Calculations on the recoil ejection of AsCl from the surface of (110)-oriented GaAs with 1.5 × 10¹⁴ chlorine atoms/cm² added to its bare surface (single 6.19 eV recoil event, entire AsCl fragment knocked perpendicularly away from the surface, initially held by 3 As–Ga bonds with its As atom 1.99 Å lower than the highest atom, lateral cell area 1.35 nm², 0 K) with r2SCAN molecular dynamics yield a force on the AsCl group directed back towards the surface at 16.25 fs of 2.12 eV/Å, a force on the AsCl group directed back towards the surface at 33.61 fs of 2.60 eV/Å, a force on the AsCl group directed back towards the surface at 52.86 fs of 2.28 eV/Å, a force on the AsCl group directed back towards the surface at 76.21 fs of 1.97 eV/Å, a force on the AsCl group directed back towards the surface at 107.47 fs of 1.44 eV/Å and a force on the AsCl group directed back towards the surface at 147.66 fs of 0.67 eV/Å.